DFT results

* Mg₂Ir₃As (P6₃/mmc, hexagonal): r²SCAN theoretical density 12.19 g/cm³, E_compound − E_competing phases 72 meV atom⁻¹, cohesive energy 4.99 eV/atom, DOS(EF) 0.50 per eV per atom
* Y₄HgCl₁₂ (C2/m, monoclinic): r2SCAN+rVV10 theoretical density 3.02 g/cm³, cohesive energy 4.48 eV/atom
* CdGa₂Te₄ (I4̄2m, tetragonal): r2SCAN+rVV10 theoretical density 5.70 g/cm³, E_compound − E_competing phases 17 meV atom⁻¹, cohesive energy 2.91 eV/atom [expt.: CdGa2Te4 (defect chalcopyrite, I-4): density = 5.77 g/cm³]
* Ag2S (Cmcm): r²SCAN theoretical density 6.73 g/cm³, E_compound − E_competing phases -44 meV atom⁻¹ [expt.: Ag2S (acanthite, III, monoclinic, P21/c): density = 7.248 g/cm³ (298 K, X-ray density)]
* Ru₄Al₂SiB₂ (P4/mmm, tetragonal): r²SCAN theoretical density 8.18 g/cm³, cohesive energy 6.04 eV/atom, DOS(EF) 0.212 per eV per atom
* ThCuSi (P6₃/mmc, hexagonal): PBE theoretical density 8.82 g/cm³, E_compound − E_competing phases -106 meV atom⁻¹, cohesive energy 5.44 eV/atom, DOS(EF) 1.20 per eV per atom
* Mg2VN3 (C2/m): r²SCAN theoretical density 4.17 g/cm³, E_compound − E_competing phases 118 meV atom⁻¹, cohesive energy 4.79 eV/atom
* ThRh₂B₂C (I4/mmm, tetragonal): r²SCAN theoretical density 10.26 g/cm³, E_compound − E_competing phases -35 meV atom⁻¹, cohesive energy 6.88 eV/atom, DOS(EF) 0.18 per eV per atom